Computed values

Within optB88-vdW, YPd<sub>2</sub>AgGa<sub>2</sub> (P-3m1, trigonal) is found to have a formation energy from the elements of -0.64 eV/atom. Within r2SCAN+SOC, NaTlTeSe<sub>4</sub> (Cm, monoclinic) (remark: doubtful: it includes the strain energy of another functional's geometry) is found to have a formation energy from the elements of -0.37 eV/atom.